* elpasolite Rb2NaCrF6, Ba substituting for Rb (Ba_Rb), on 1 of 6 sublattice sites: r2SCAN+rVV10 net μ_spin per cell 10 μ_B, highest spin magnetic moment among all atomic sites 2.937 μ_B
* YAgHfS4 in Imma, Ta substituting for Hf (Ta_Hf), 12.5% Ta-doped: DFT (r2SCAN) net μ_spin per cell 1 μ_B, highest spin magnetic moment among all atomic sites 0.477 μ_B
* MnIn2GeO6 in R3, Ga substituting for Mn (Ga_Mn), on 1 of 4 sublattice sites: DFT (LDA) (remark: doubtful: the moment doesn't fit the electron count, so bands are partly filled on this k-mesh) net μ_spin per cell 14.94 μ_B, highest spin magnetic moment among all atomic sites 4.711 μ_B
* 2H-SiC in P63mc, Ir substituting for Si (Ir_Si), 6.25% Ir-doped: DFT (PBEsol) (remark: doubtful) net μ_spin per cell 0.483 μ_B, highest spin magnetic moment among all atomic sites 0.107 μ_B